1. gaseous Rh(NH2)3, name: triamidorhodium: G0W0@ωB97X-D3(BJ)//ωB97X-D3(BJ) (remark: not checked against measurements) ionisation energy of occupied level 7, counted from the highest, degenerate levels grouped 16.3 eV, ionisation energy of occupied level 8, counted from the highest, degenerate levels grouped 25.8 eV
2. gaseous BH2(SiMe3), name: (trimethylsilyl)borane: G0W0@ωB97X-D3(BJ)//ωB97X-D3(BJ) ionisation energy of occupied level 7, counted from the highest, degenerate levels grouped 15.3 eV, ionisation energy of occupied level 8, counted from the highest, degenerate levels grouped 17.5 eV
3. gaseous Mo(NtBu)2Br, name: bromobis(tert-butylimido)molybdenum: G0W0@ωB97X-D3(BJ)//ωB97X-D3(BJ) (remark: not checked against measurements) ionisation energy of occupied level 7, counted from the highest, degenerate levels grouped 10.7 eV, ionisation energy of occupied level 8, counted from the highest, degenerate levels grouped 11.7 eV, ionisation energy of occupied level 9, counted from the highest, degenerate levels grouped 12.0 eV, ionisation energy of occupied level 10, counted from the highest, degenerate levels grouped 12.5 eV, ionisation energy of occupied level 11, counted from the highest, degenerate levels grouped 13.0 eV, ionisation energy of occupied level 12, counted from the highest, degenerate levels grouped 13.3 eV
4. gaseous ZrBr, name: zirconium monobromide: G0W0@ωB97X-D3(BJ)//ωB97X-D3(BJ) (remark: not checked against measurements; a ground state's spin is unsure) ionisation energy of occupied level 7, counted from the highest, degenerate levels grouped 37.1 eV
5. gaseous MoCp(CO)2(NO), name: dicarbonyl(cyclopentadienyl)(nitrosyl)molybdenum: G0W0@ωB97X-D3(BJ)//ωB97X-D3(BJ) (remark: not checked against measurements) ionisation energy of occupied level 7, counted from the highest, degenerate levels grouped 14.3 eV, ionisation energy of occupied level 8, counted from the highest, degenerate levels grouped 14.6 eV, ionisation energy of occupied level 9, counted from the highest, degenerate levels grouped 15.2 eV, ionisation energy of occupied level 10, counted from the highest, degenerate levels grouped 15.4 eV, ionisation energy of occupied level 11, counted from the highest, degenerate levels grouped 15.6 eV, ionisation energy of occupied level 12, counted from the highest, degenerate levels grouped 16.3 eV
6. gaseous GeH(NMe2), name: (dimethylamido)hydridogermanium: G0W0@ωB97X-D3(BJ)//ωB97X-D3(BJ) ionisation energy of occupied level 7, counted from the highest, degenerate levels grouped 15.5 eV, ionisation energy of occupied level 8, counted from the highest, degenerate levels grouped 15.7 eV, ionisation energy of occupied level 9, counted from the highest, degenerate levels grouped 17.3 eV
7. gaseous Ge(SMe)4, name: tetrakis(methanethiolato)germane: G0W0@ωB97X-D3(BJ)//ωB97X-D3(BJ) ionisation energy of occupied level 7, counted from the highest, degenerate levels grouped 13.6 eV, ionisation energy of occupied level 8, counted from the highest, degenerate levels grouped 14.3 eV, ionisation energy of occupied level 9, counted from the highest, degenerate levels grouped 14.7 eV, ionisation energy of occupied level 10, counted from the highest, degenerate levels grouped 15.0 eV, ionisation energy of occupied level 11, counted from the highest, degenerate levels grouped 15.3 eV, ionisation energy of occupied level 12, counted from the highest, degenerate levels grouped 16.4 eV
8. gaseous MoCp2H2, name: bis(cyclopentadienyl)dihydridomolybdenum: G0W0@ωB97X-D3(BJ)//ωB97X-D3(BJ) (remark: not checked against measurements) ionisation energy of occupied level 7, counted from the highest, degenerate levels grouped 12.4 eV, ionisation energy of occupied level 8, counted from the highest, degenerate levels grouped 13.2 eV, ionisation energy of occupied level 9, counted from the highest, degenerate levels grouped 13.9 eV, ionisation energy of occupied level 10, counted from the highest, degenerate levels grouped 13.9 eV, ionisation energy of occupied level 11, counted from the highest, degenerate levels grouped 17.6 eV, ionisation energy of occupied level 12, counted from the highest, degenerate levels grouped 18.0 eV
9. gaseous ZnCp, name: (cyclopentadienyl)zinc: G0W0@ωB97X-D3(BJ)//ωB97X-D3(BJ) (remark: not checked against measurements) ionisation energy of occupied level 7, counted from the highest, degenerate levels grouped 16.4 eV, ionisation energy of occupied level 8, counted from the highest, degenerate levels grouped 16.7 eV, ionisation energy of occupied level 9, counted from the highest, degenerate levels grouped 17.7 eV, ionisation energy of occupied level 10, counted from the highest, degenerate levels grouped 18.0 eV, ionisation energy of occupied level 11, counted from the highest, degenerate levels grouped 22.5 eV, ionisation energy of occupied level 12, counted from the highest, degenerate levels grouped 27.0 eV
10. gaseous Ti(MeCp)Cl3, name: trichloro(methylcyclopentadienyl)titanium: G0W0@ωB97X-D3(BJ)//ωB97X-D3(BJ) (remark: not checked against measurements) ionisation energy of occupied level 7, counted from the highest, degenerate levels grouped 13.4 eV, ionisation energy of occupied level 8, counted from the highest, degenerate levels grouped 13.8 eV, ionisation energy of occupied level 9, counted from the highest, degenerate levels grouped 14.2 eV, ionisation energy of occupied level 10, counted from the highest, degenerate levels grouped 14.4 eV, ionisation energy of occupied level 11, counted from the highest, degenerate levels grouped 14.7 eV, ionisation energy of occupied level 12, counted from the highest, degenerate levels grouped 15.3 eV
11. gaseous BCl2(OtBu), name: (tert-butoxy)dichloroborane: G0W0@ωB97X-D3(BJ)//ωB97X-D3(BJ) ionisation energy of occupied level 7, counted from the highest, degenerate levels grouped 13.1 eV, ionisation energy of occupied level 8, counted from the highest, degenerate levels grouped 13.7 eV, ionisation energy of occupied level 9, counted from the highest, degenerate levels grouped 14.0 eV, ionisation energy of occupied level 10, counted from the highest, degenerate levels grouped 14.7 eV, ionisation energy of occupied level 11, counted from the highest, degenerate levels grouped 15.0 eV, ionisation energy of occupied level 12, counted from the highest, degenerate levels grouped 16.1 eV
12. gaseous ScEt2(OH), name: diethyl(hydroxo)scandium: G0W0@ωB97X-D3(BJ)//ωB97X-D3(BJ) (remark: not checked against measurements) ionisation energy of occupied level 7, counted from the highest, degenerate levels grouped 15.1 eV, ionisation energy of occupied level 8, counted from the highest, degenerate levels grouped 15.4 eV, ionisation energy of occupied level 9, counted from the highest, degenerate levels grouped 15.8 eV, ionisation energy of occupied level 10, counted from the highest, degenerate levels grouped 19.6 eV, ionisation energy of occupied level 11, counted from the highest, degenerate levels grouped 23.9 eV, ionisation energy of occupied level 12, counted from the highest, degenerate levels grouped 29.1 eV